Calculated properties

## ZrSn₂S₃Se₃ (P3m1)
r2SCAN+D3(BJ)-ATM results
frequency of the lowest Γ-point optical mode (negative values denote imaginary frequencies): 18.49 cm⁻¹

## Cd₂MgZnS₂Se₂ (Pm)
PET-OMAD-S (machine-learned potential) results
G_VRH: 17.98 GPa
Young's modulus (Voigt–Reuss–Hill average): 48.76 GPa
maximum zone-centre vibrational frequency of the computational cell: 329.4 cm⁻¹
Poisson's ratio (Voigt–Reuss–Hill average): 0.356
longitudinal sound velocity v_l (polycrystalline): 4.195 km s⁻¹
speed of sound (shear waves, polycrystal): 1.984 km s⁻¹

## CdSc₃N (Pm-3m)
MS1 results
cell volume per atom: 18.0 Å³ per atom

## Li₃Tl (Fm-3m), at p = 3 GPa
AM05 results
frequency of the lowest Γ-point optical mode (negative values denote imaginary frequencies): 225.2 cm⁻¹